Computed values

At the r²SCAN ΔSCF on r²SCAN+rVV10 geometries level, a C atom (in C8H13Pt; bonded to 3 C, and to Mo of the surface) of the adsorbed product of the step Pt(MeCp)Me3 → Pt(MeCp)Me2* + Me* on bare Mo(110) slab (surface coverage 0.89 nm⁻²) (remark: not checked against measurements; the product may have lower forms) shows a core-level C 1s binding-energy shift (relative to C bonded to 3 C and Pt in gaseous Pt(MeCp)Me3, after adding the adsorbate-free surface's work function) of -1.91 eV, an initial-state part of the C 1s shift (relative to C bonded to 3 C and Pt in gaseous Pt(MeCp)Me3, after adding the adsorbate-free surface's work function) of 0.67 eV and a final-state (screening) part of the C 1s shift (relative to C bonded to 3 C and Pt in gaseous Pt(MeCp)Me3, after adding the adsorbate-free surface's work function) of -2.58 eV. According to PBEsol ΔSCF on r²SCAN+rVV10 geometries, a C atom (in C12H30HfN3; bonded to 3 H and C; one of 6 alike) of the adsorbed product of the step O-H* + Hf(NEt2)4 → O-Hf(NEt2)3* + HNEt2 on hydroxylated α-Al2O3(0001), with 15.3 bridging OH per nm² (coverage 0.73 per nm²) (remark: not checked against measurements; the product may have lower forms) has a core-level C 1s binding-energy shift (relative to C bonded to 3 H and C in gaseous Hf(NEt2)4) of -1.25 eV.